Simulation summary

## tetragonal Pt2LaGeSi [P4/nmm], (100) facet, 6.5 Å thin film
PBE results
DOS near EF (about ±0.2 eV): 0.630 states/eV per atom

## orthorhombic TiZrN [Pmn21]
PBE results
DOS near EF (about ±0.2 eV): 0.511 states/eV per atom
G_Hill: 96.00 GPa
E_Hill: 245.2 GPa
VRH Poisson's ratio: 0.277
polycrystalline longitudinal elastic wave velocity vl: 7.252 km s⁻¹
transverse elastic wave velocity in the polycrystal: 4.028 km s⁻¹

## tetragonal IrRu [P4/mmm], (110) facet, 11.4 Å thin film
r2SCAN results
DOS near EF (about ±0.2 eV): 1.144 states/eV per atom

## monoclinic Al6Cu [C2/m], (100) facet, 16.8 Å thin film
LDA results
DOS near EF (about ±0.2 eV): 0.404 states/eV per atom